With HSE06, we obtain for the point defect V(Ti) in rutile titanium dioxide (charge -1, spin 1/2, about C1 symmetry, nucleus: Ti with 6 O at 1.77 to 2.14 Å, 2.88 Å from the atom with the most spin) (remark: this charge is never the stable one; the state is in doubt) an isotropic ⁴⁷Ti hyperfine coupling a of 1.80 MHz, an axial ⁴⁷Ti hyperfine coupling b (A∥ = a + 2b) of -0.17 MHz, a quadrupole coupling eQVzz/h of ⁴⁷Ti of -35.0 MHz, a field-gradient asymmetry η of 0.49, a net spin on the atom (in its Voronoi cell) of -0.001 electrons and a net p spin on the atom (in its PAW sphere) of -0.001 electrons.
With r2SCAN+rVV10, we obtain for polar orthorhombic (space group No. 29) ZrO2 co-substituted with Ga (6.25% of cation sites) and Sc (6.25% of cation sites) plus compensating O-site vacancies (3.12% of O sites) (zero external stress, one Zr28Ga2Sc2O62 SQS supercell, one domain, index 1 for the long axis and 3 for the polar axis, pointing along P relative to fluorite) (remark: not checked against measurements; the polar phase is strongly distorted) an elastic constant C11 of 311 GPa, an elastic constant C22 of 357 GPa, an elastic constant C33 of 363 GPa, an elastic constant C23 of 123 GPa, an elastic constant C13 of 98 GPa and an elastic constant C12 of 122 GPa.
With HSE06-D3(BJ)//r2SCAN+rVV10, we obtain for the reaction InMe3 → InC2H6* + CH3* (InMe3 = trimethylindium) on amorphous Al2O3 with 7.2 OH per 100 Å² of surface (slab cell with a surface area of 1.11 nm²) (remark: not checked against measurements; one patch of a glass that a learned potential made; the slab has a lower form) a reaction energy (from the separated reactants to the adsorbed products, with the surface annealed) of -1.42 eV.
Calculations on an N atom (bonded to 6 Ti at 2.09 to 2.13 Å; 3.0 Å from the defect's centre; 2.1 Å into the electrode from the electrode's outer plane against the amorphous HfO2) at O on N's site (4.2 Å into the electrode from the electrode's outer plane against the amorphous HfO2) in a stack of junction of amorphous HfO2 and amorphous SiO2 between TiN(001) slabs with its oxygen content raised by 1.7 atoms per square nanometer with r2SCAN ΔSCF (remark: atoms' shifts narrowly missed their lab check; one small model of the interface) yield a core-level N 1s binding-energy shift (relative to the same atom without the defect) of 0.10 eV.
With ωB97M-V//ωB97X-D3(BJ), we obtain for the gas-phase dissociation Sr(allyl)⁻ → Sr + allyl⁻ (remark: not checked against measurements) a dissociation energy at 0 K of 1.81 eV.
With transition-state theory on HSE06-D3(BJ)//r2SCAN+rVV10, we obtain for the reaction PH3(g) → PH2* + H* (dissociative adsorption) at the two atoms of one dimer (bare Si and bare Si) on clean Si(001)-2×1, with one As atom in the nearest like top site that isn't bonded to the site (2.36 nm² cell) (remark: r2SCAN+rVV10 missed its lab check on barriers; the adsorbed state is at another site) a log10 of the rate constant of crossing the barrier in s⁻¹ (from the adsorbed state, 400 °C) of 6.9, a log10 of the rate constant of crossing the barrier in s⁻¹ (from the adsorbed state, 600 °C) of 8.2, a log10 of the rate constant of crossing the barrier in s⁻¹ (from the adsorbed state, 800 °C) of 9.0 and a log10 of the rate constant of crossing the barrier in s⁻¹ (from the adsorbed state, 1000 °C) of 9.5.
Calculations on an O atom (bonded to 1 In, 2 Ga and 1 Zn; 2.71 Å from the defect) at interstitial H (charge +1; as a hydroxyl; nearest metals Ga at 2.4 Å, Zn at 2.4 Å, Ga at 2.6 Å, In at 2.9 Å and Ga at 3.1 Å) in a-In–Ga–Zn–O with cation ratio In:Ga:Zn = 1:3:6 with r2SCAN (remark: such values missed their lab check; a learned potential made the glass) yield a quadrupole coupling C_Q of ¹⁷O of 2.42 MHz and a field-gradient asymmetry η of 0.66.
With PBEsol, we obtain for vacancy-mediated molybdenum diffusion on the titanium sublattice in alpha-titanium (P63/mmc) (path: the lowest for long-range travel) (remark: a rival form or path lies close; this method missed its lab check) a migration volume (positive if pressure raises the barrier) of -1.5 Å³, a slope of the migration barrier with tensile biaxial strain in the (001) plane of 55 meV/%, a slope of the migration barrier with tensile strain under uniaxial stress along [100] (minimum over orientations) of 10 meV/% and a slope of the migration barrier with tensile strain under uniaxial stress along [100] (maximum over orientations) of 28 meV/%.
Calculations on the reaction O-H* + HfCp2Me2 → O-Hf(C5H5)Me2* + CpH (HfCp2Me2 = bis(cyclopentadienyl)dimethylhafnium) on methylated amorphous SiO2 (a model of SiOCH), with 2.8 Si-CH3 and 1.4 OH per nm² (1.45 nm² cell, gas at 10 Pa) with transition-state theory on HSE06-D3(BJ)//r2SCAN+rVV10 (remark: r2SCAN+rVV10 missed its lab check on sticking probabilities; one patch of a glass that a learned potential made; the slab may have a lower form; with estimated vibrations) yield a log10 of the rate constant of the reaction from the adsorbed state in s⁻¹ (250 °C) of -0.1.
Calculations on the fcc Cu(111) / 1 atomic plane of hcp Ru(0001) / fcc Cu(111) junction (listed from the bottom up, matched at 13:12:13 surface cells, strained by up to 1.8%, each crystal's close-packed rows turned from the last one's by 16° then 16°, the two leads aligned) with PBEsol + Landauer transport (remark: the same calculation in r2SCAN missed its lab check on sharp joins of pure metals; an idealized interface; a layer is distorted or partly rebuilt; its magnetic state is unsure; a lower structure may exist) yield a specific resistance of one spin channel alone (spin up) of 0.894 fΩ m² and a specific resistance of one spin channel alone (spin down) of 0.894 fΩ m².
Calculations on the reaction Hf* + 4 F* + 3 Zn(C2H5)2(g) → Hf vacancy + HfF(C2H5)3(g) + 3 ZnF(C2H5)(g) at a top Hf atom (originally bonded to already come out onto the surface, 6.3 Å from its site, and has 6 F) on fluorinated (-111) facet of m-HfO2 carrying 18.3 F per square nanometre (surface: rebuilt, cell area: 1.31 nm²) with HSE06-D3(BJ)//r2SCAN+rVV10 (remark: r2SCAN+rVV10 missed its lab check on which materials etch; the surface has many rebuilt forms, and lower ones may exist; the surface is metastable, as it has a lower form) yield an overall reaction energy per atom removed of 6.13 eV.
With r2SCAN+rVV10, we obtain for wurtzite AlN with O replacing N at the 180° domain wall on (21-30) (IDB* with kinks 2.5 u.c. apart, migration step = shift of the existing kinks, q = +1, A_wall = 123 Å² per defect) (remark: not checked against measurements) a barrier for the same area of wall without the defect of 1.518 eV.
With one-shot HSE06 on r2SCAN+rVV10 orbitals and geometries, we obtain for a free-standing (-111) film of 3 cation layers cut from monoclinic (P21/c) HfO2 (with 4 H2O taken up on each face per 44 Å² cell) (remark: this method missed its lab check; some molecules are loosely bound and turn easily; sensitive to the arrangement of H; the k-mesh can miss a band edge) an ionisation energy (from the bulk band edge, face with the higher vacuum level) of 6.21 eV and an ionisation energy (from the bulk band edge, face with the lower vacuum level) of 6.17 eV.
Calculations on Re adatom on free-standing 1L 1H-MoS2 with a MoS6 nanopore (one Mo and all six S bonded to it absent) (transition state for permeation through the layer) with r2SCAN+rVV10 yield a deformation energy of the sheet of 1.40 eV.
Calculations on CH2CO* → CH2* + CO* on Ir(211) with rev-vdW-DF2 (remark: this method missed its lab check; the saddle is mainly another motion than the bond's breaking) yield an activation barrier from the adsorbed reactant of 0.03 eV and an energy of the transition state relative to the gas-phase reactant of -2.18 eV.
With r2SCAN ΔSCF on r2SCAN+rVV10 geometries, we obtain for a C atom (bonded to 3 H and Si; one of 3 alike) of intact adsorbed SiMe3Cl on clean Si(100)-p(2×2) with buckled dimers (θ = 0.85 nm⁻²) (remark: not checked against measurements; at best metastable, as a reacted form is lower) a core-level C 1s binding-energy shift (relative to C bonded to 3 H and Si in gaseous SiMe3Cl) of -0.28 eV, an initial-state part of the C 1s shift (relative to C bonded to 3 H and Si in gaseous SiMe3Cl) of 1.22 eV and a final-state (screening) part of the C 1s shift (relative to C bonded to 3 H and Si in gaseous SiMe3Cl) of -1.50 eV.
With HSE06 (relaxed in HSE06), we obtain for O_i in a melt-quenched a-InGaZnO4 model, dT/dt = -270 K/ps during the quench (at a site where it rests at charge 0 as a peroxide ion, with O bonded to Ga at 2.10 Å, In at 2.19 Å, Ga at 2.28 Å, and O bonded to In at 2.22 Å, In at 2.24 Å) (remark: a learned potential made the glass; not checked against measurements, and a related check on crystals missed; one site in one model; includes a lasting rearrangement of the glass) an effective correlation energy U of -0.35 eV.
With HSE06, we obtain for a Si dangling bond (backed by three Si, a model of the Pb1 centre) near the interface of SiO2 on Si(001) (0.6 Å into the Si from interface 2, total charge 0, reaction: Si• + H2 → Si-H + H) (remark: one path at one site in one model; this method missed its lab check) an energy of the initial state relative to the neutral dangling bond alone and H2 in the gas of 0.16 eV, an energy of the transition state relative to the neutral dangling bond alone and H2 in the gas of 1.19 eV and a reaction energy from separated reactants to separated products of 1.05 eV.
With rev-vdW-DF2, we obtain for SiHF adsorbed on Si-terminated TaSi2(10-12) (remark: the surface itself rearranges) a net Bader charge on the adsorbate of -0.38 e, a work function change on adsorption (one adsorbate per 1.53 nm²) of 0.08 eV and a highest harmonic wavenumber of the adsorbate of 1463 cm-1.
Calculations on Ti(OiPr)4 adsorbed on TiN(111), with a full layer of O in the places of the next N, and H on one O in three (coverage 0.62 per nm², intact) with rev-vdW-DF2 (remark: an idealized termination) yield a shortest bond from adsorbate Ti to surface O of 2.23 Å.
Calculations on gaseous CF3O (name: trifluoromethoxy radical) with ωB97X-D3(BJ) yield a zero-point energy of 0.441 eV, a lowest harmonic wavenumber of 263 cm-1 and a highest harmonic wavenumber of 1287 cm-1.
With transition-state theory on r2SCAN+rVV10, we obtain for the reaction Hf(MeCp)2Me(OMe) → Hf(MeCp)2(OMe)* + Me* (Hf(MeCp)2Me(OMe) = methoxo(methyl)bis(methylcyclopentadienyl)hafnium) at a full inhibitor layer of aniline (bound by aniline → C6H6N* + ½ H2; 5.4 per nm²), less one molecule per cell, on bare Cu(111) (1.48 nm² cell, gas at 10 Pa) (remark: not checked against measurements; a lower path may exist; a surface atom is drawn up, over an unknown barrier; from a constrained structure, not a true saddle; with estimated vibrations) a log10 of the prefactor of the reaction from the adsorbed state in s⁻¹ (250 °C) of 11.6 and a log10 of the rate constant of the reaction from the adsorbed state in s⁻¹ (250 °C) of -11.2.
With B2GP-PLYP-D3(BJ)//ωB97X-D3(BJ), we obtain for gaseous Sc(MeCp)3 (name: tris(methylcyclopentadienyl)scandium) (remark: not checked against measurements) a vertical ionization energy of 6.54 eV, an adiabatic ionization energy of 6.41 eV, a vertical electron affinity of 0.08 eV, an adiabatic electron affinity of 0.34 eV and an anion vertical detachment energy of 0.37 eV.
Calculations on the gas-phase ion-pair formation e⁻ + HfCpF3 → HfCpF2⁺ + F⁻ + e⁻ with PBE0-D3(BJ)//ωB97X-D3(BJ) (remark: not checked against measurements) yield a thermochemical threshold energy at 0 K of 10.09 eV.
With DD-r2SCAN, we obtain for the point defect Si(C) in beta-silicon carbide (global-minimum configuration found for each charge state) (remark: not checked against measurements) an isotropic principal value of the elastic dipole (positive if it expands the crystal) (charge 0) of 22.9 eV.
Calculations on an O atom (bonded to 4 In; 3.88 Å from the defect) at an O vacancy holding one H (charge -1; as H on metal; the missing O was bonded to 2 In and 2 Ga; nearest metals Ga at 2.0 Å, In at 2.1 Å, In at 2.2 Å, Ga at 2.2 Å and In at 3.5 Å) in a-In–Ga–Zn–O with cation ratio In:Ga:Zn = 3:2:1 with r2SCAN (remark: such values missed their lab check; a learned potential made the glass; metals trap two of the electrons, and in HSE06 such forms are almost never as stable as charge +1) yield a quadrupole coupling C_Q of ¹⁷O of 1.65 MHz and a field-gradient asymmetry η of 0.58.
Calculations on the point defect Ni(Si) in TiSi2 (titanium disilicide) (Fddd) with PBEsol on r2SCAN geometries (remark: not checked against measurements) yield a solution energy (against bulk Ni and bulk Si) of 1.34 eV.
With ωB97M-V//ωB97X-D3(BJ), we obtain for gaseous InH3(NMe3) (name: trihydrido(trimethylamine)indium) (remark: not checked against measurements) a vertical ionization energy of 9.54 eV and an adiabatic ionization energy (the cation is in loosely held pieces) of 8.58 eV.
With harmonic transition-state theory on rev-vdW-DF2, we obtain for the reaction Co(CH3C(O)CHC(CH2)O)(acac)2* → Co(acac)2* + CH3C(O)CHC(CH2)O* on Co/Si-terminated CoSi(100) (acac: acetylacetonate) (remark: this method missed its lab check on barriers; the barrier may be too low, as DFT didn't follow the whole path; the barrier may be far too high, as the path may not begin at the reactant's lowest pose) a log10 of the forward rate constant in s⁻¹ (200 °C) of 5.8, a log10 of the forward rate constant in s⁻¹ (300 °C) of 7.3, a log10 of the forward rate constant in s⁻¹ (400 °C) of 8.3 and a log10 of the backward rate constant in s⁻¹ (300 °C, per site at unit coverages) of 2.7.
With HSE06 on r2SCAN+rVV10 geometries, we obtain for the antipolar Pbca polymorph of Hf0.5Zr0.5O2 co-substituted with gadolinium (12.5% of metal sites) and titanium (6.25% of metal sites) and compensated by oxygen vacancies (3.12% of oxygen sites) (zero stress, one Hf13Zr13Gd4Ti2O62 special quasirandom structure (SQS)) (remark: not checked against measurements; the polar phase is strongly distorted; 4f levels left out) a highest filled level relative to the polar Pca21 phase's (aligned at the anions) of -0.02 eV and a lowest empty level relative to the polar Pca21 phase's (aligned at the anions) of -0.17 eV.
Calculations on the reaction CH2CHC* → CH2CC* + H* on Al-terminated Al3Ti(110) with RPBE//rev-vdW-DF2 yield an activation barrier from the adsorbed reactant of 1.23 eV.
With PBE0-D3(BJ)//ωB97X-D3(BJ), we obtain for the gas-phase ion-pair formation e⁻ + MnCp → Mn⁺ + Cp⁻ + e⁻ (remark: not checked against measurements) a thermochemical threshold energy at 0 K of 7.99 eV.